compound	symmetry	functional	result	experimental value
NaLi2TiCl6	P1	r2SCAN+U shifted to the HSE06 gap	refractive index in the long-wavelength limit 1.76; ε_inf 3.09; RI at 589 nm 1.80; long-wavelength refractive-index anisotropy 0.024; 589 nm birefringence 0.029; lowest photon energy with direct absorption coefficient α_dir ≥ 1 μm⁻¹ 2.91 eV	-
BaMnO2Cl	Cmcm	r2SCAN+U shifted to the HSE06 gap	refractive index in the long-wavelength limit 1.80; ε_inf 3.26; RI at 589 nm 1.84; long-wavelength refractive-index anisotropy 0.187; 589 nm birefringence 0.207; Abbe no. 35	-
cubic Fr2TcF6	Fm-3m	r2SCAN shifted to the HSE06 gap	refractive index in the long-wavelength limit 1.54; ε_inf 2.37; RI at 589 nm 1.55; Abbe no. 67; lowest photon energy with direct absorption coefficient α_dir ≥ 1 μm⁻¹ 7.28 eV; calculated E_onset − Eg 2.83 eV	-
orthorhombic ZnSeO4	Cmcm	r2SCAN shifted to the HSE06 gap	refractive index in the long-wavelength limit 1.82; ε_inf 3.32; RI at 589 nm 1.85; long-wavelength refractive-index anisotropy 0.023; 589 nm birefringence 0.020; Abbe no. 43	-
Ca2(PO4)Cl	Pbcm	r2SCAN shifted to the HSE06 gap	refractive index in the long-wavelength limit 1.69; ε_inf 2.87; RI at 589 nm 1.71; long-wavelength refractive-index anisotropy 0.016; 589 nm birefringence 0.016; Abbe no. 62	refractive index 1.67 (at 589 nm, greatest principal value)
tetragonal FrAuPo2	P4/mbm	r2SCAN+rVV10 shifted to the HSE06 gap	refractive index in the long-wavelength limit 3.26; ε_inf 10.6; RI at 589 nm 3.79; long-wavelength refractive-index anisotropy 1.278; 589 nm birefringence 2.480; lowest photon energy with direct absorption coefficient α_dir ≥ 1 μm⁻¹ 1.40 eV	-
monoclinic BaIn2As2	P2_1/m	r2SCAN+rVV10 shifted to the HSE06 gap	refractive index in the long-wavelength limit 3.50; ε_inf 12.3; RI at 589 nm 4.20; long-wavelength refractive-index anisotropy 0.146; 589 nm birefringence 0.402; lowest photon energy with direct absorption coefficient α_dir ≥ 1 μm⁻¹ 1.10 eV	-
FeSn3Se	Pm-3m	r2SCAN shifted to the HSE06 gap	refractive index in the long-wavelength limit 4.08; ε_inf 16.6; RI at 589 nm 5.31; lowest photon energy with direct absorption coefficient α_dir ≥ 1 μm⁻¹ 1.38 eV; calculated E_onset − Eg 0.52 eV; lowest photon energy with direct absorption coefficient α_dir ≥ 10 μm⁻¹ 2.26 eV	-